{"formula": "Mg2SiO4", "sg": "Fddd", "case": "(010) surface, 4.7 Å film", "xc": "r²SCAN", "surface energy [J m⁻²]": 0.79}
{"formula": "Mg-Ga compound Mg3Ga", "sg": "Pm-3m", "case": "(111) slab, 7.5 Å thick", "xc": "r²SCAN", "surface energy [J m⁻²]": 0.63}